Simulation summary

r2SCAN+rVV10 with HSE06 band edges gives I-4 Cu2ZnGeTe4(001) on Pnma SrZrO3(101) an Ev(Cu₂ZnGeTe₄) - Ev(SrZrO₃) of 2.54 eV and an Ec(Cu₂ZnGeTe₄) - Ec(SrZrO₃) of -2.37 eV.
r2SCAN+rVV10 with HSE06 band edges gives a rock-salt potassium iodide (100)/orthorhombic CsS (101) junction an Ev(KI) - Ev(CsS) of -1.03 eV and an Ec(KI) - Ec(CsS) of 0.982 eV.
r2SCAN+rVV10 with HSE06 band edges predicts that an orthorhombic potassium trisulfide (100)/cubic silicon (100) junction has an Ev(K₂S₃) - Ev(Si) of -0.823 eV and an Ec(K₂S₃) - Ec(Si) of 0.428 eV.
r2SCAN+rVV10 with HSE06 band edges gives C2/m Y2Si2O7(110) on R-3c InF3(10-11) an Ev(Y₂Si₂O₇) - Ev(InF₃) of 2.87 eV and an Ec(Y₂Si₂O₇) - Ec(InF₃) of 3.05 eV.
r2SCAN+rVV10 with HSE06 band edges gives a pyrochlore gadolinium stannate (110)/cubic silicon (110) junction (remark: 4f levels left out) an Ev(Gd₂Sn₂O₇) - Ev(Si) of -2.35 eV and an Ec(Gd₂Sn₂O₇) - Ec(Si) of 1.09 eV.
r2SCAN+rVV10 with HSE06 band edges predicts that a cubic Cu₃VS₄ (100)/orthorhombic molybdenum trioxide (100) junction has an Ev(Cu₃VS₄) - Ev(MoO₃) of 2.44 eV and an Ec(Cu₃VS₄) - Ec(MoO₃) of 1.24 eV.
r2SCAN+rVV10 with HSE06 band edges gives a trigonal hafnium disulfide (0001)/cubic strontium sulfide (100) junction an Ev(HfS₂) - Ev(SrS) of -0.944 eV and an Ec(HfS₂) - Ec(SrS) of -2.51 eV.
r2SCAN+rVV10 with HSE06 band edges predicts that an orthorhombic calcium zirconate (001)/cubic cadmium telluride (110) junction has an Ev(CaZrO₃) - Ev(CdTe) of -2.44 eV and an Ec(CaZrO₃) - Ec(CdTe) of 1.90 eV.
r2SCAN+rVV10 with HSE06 band edges predicts that a rhombohedral AgScO₂ (0001)/hexagonal boron nitride (0001) junction has an Ev(AgScO₂) - Ev(BN) of 2.39 eV and an Ec(AgScO₂) - Ec(BN) of 0.397 eV.
r2SCAN+rVV10 with HSE06 band edges gives a rhombohedral barium hexafluorostannate (101̄0)/monoclinic bismuth vanadate (010) junction an Ev(BaSnF₆) - Ev(BiVO₄) of -3.38 eV and an Ec(BaSnF₆) - Ec(BiVO₄) of 1.23 eV.
r2SCAN+rVV10 with HSE06 band edges predicts that a PbFCl-type NdSF (001)/cubic barium stannate (100) junction (remark: 4f levels left out) has an Ev(NdSF) - Ev(BaSnO₃) of 0.622 eV and an Ec(NdSF) - Ec(BaSnO₃) of 0.0914 eV.
r2SCAN+rVV10 with HSE06 band edges predicts that a spinel magnesium orthogermanate (111)/rhombohedral RbLuO₂ (0001) junction has an Ev(Mg₂GeO₄) - Ev(RbLuO₂) of -1.23 eV and an Ec(Mg₂GeO₄) - Ec(RbLuO₂) of -1.15 eV.
r2SCAN+rVV10 with HSE06 band edges gives a monoclinic lanthanum tantalate (100)/perovskite yttrium scandate (100) junction an Ev(LaTaO₄) - Ev(YScO₃) of -0.221 eV and an Ec(LaTaO₄) - Ec(YScO₃) of -1.53 eV.
r2SCAN+rVV10 with HSE06 band edges predicts that a tetragonal krypton difluoride (101)/trigonal silica (101̄0) junction has an Ev(KrF₂) - Ev(SiO₂) of 0.539 eV and an Ec(KrF₂) - Ec(SiO₂) of -2.68 eV.
r2SCAN+rVV10 with HSE06 band edges predicts that a hexagonal aluminum nitride (101̄0)/orthorhombic calcium hydride (001) junction has an Ev(AlN) - Ev(CaH₂) of -0.332 eV and an Ec(AlN) - Ec(CaH₂) of 1.18 eV.
r2SCAN+rVV10 with HSE06 band edges predicts that a rhombohedral aluminum fluoride (101̄4)/cubic gallium arsenide (110) junction has an Ev(AlF₃) - Ev(GaAs) of -7.30 eV and an Ec(AlF₃) - Ec(GaAs) of 2.14 eV.